| Compound | Space group | System | Functional | Result |
|---|---|---|---|---|
| ScCrFeCoO6 | R3 | +0.75% shear strain between [1-100] and [0001] | MACE-MPA-0 (machine-learned potential) | energy relative to the unstrained structure 0.158 meV atom⁻¹; shearing stress 0.644 GPa |
| FeCoNi | Imm2 | -1% uniaxial strain along [010] | EAM (force field) | energy relative to the unstrained structure 0.335 meV atom⁻¹; applied uniaxial stress (σ > 0 for tension) -0.699 GPa |
| InGaO₃ | Cm | -2.4% biaxial strain in the (010) plane | PET-MAD-S 1.6 (machine-learned potential) | energy relative to the unstrained structure 11.91 meV atom⁻¹; mean in-plane normal stress in the tension-positive convention -6.608 GPa |
| Cu | Fm-3m | -1.5% biaxial strain in the (110) plane | GFN1-xTB (tight binding) | energy relative to the unstrained structure 0.753 meV atom⁻¹; mean in-plane normal stress in the tension-positive convention -0.899 GPa |